- amorphous SiO2 with an amorphous Hf0.5Zr0.5O2 overlayer, Zr atom (bonded to 5 O at 2.01 to 2.33 Å and 1 Hf at 3.63 Å; 1.9 Å from the defect's centre; 3.7 Å into the amorphous Hf0.5Zr0.5O2 from the interface) at an O vacancy (charge 0; 2.7 Å into the amorphous Hf0.5Zr0.5O2 from the interface) in a stack: r2SCAN ΔSCF on HSE06 geometries (remark: atoms' shifts narrowly missed their lab check; one small model of the interface) Zr 3d core-level shift with respect to the mean binding energy in the interior of a-Hf0.5Zr0.5O2 without the defect -0.98 eV
- amorphous Al2O3 with an amorphous ZrO2 overlayer, Zr atom (bonded to 4 O at 1.96 to 2.12 Å; 2.0 Å from the defect's centre; 0.7 Å into the amorphous ZrO2 from the interface) at an O vacancy (charge 0; 1.1 Å into the amorphous Al2O3 from the interface) in a stack: r2SCAN ΔSCF on HSE06 geometries (remark: atoms' shifts narrowly missed their lab check; one small model of the interface) Zr 3d chemical shift relative to the same atom in the absence of the defect -0.73 eV
- monoclinic HfO2 (space group P21/c, #14), complex formed by fluorine at the oxygen position and zirconium at the hafnium position, charge +1, on the O site with 3 Hf at 2.04 to 2.14 Å, atom: Zr with 6 O at 2.04 to 2.22 Å and 1 F at 2.30 Å, part of the defect: PBEsol ΔSCF on r2SCAN geometries (remark: such values missed their lab check, which had only other elements) Zr 3d core-level binding energy shift relative to substitutional Zr on the Hf site in charge state 0 0.41 eV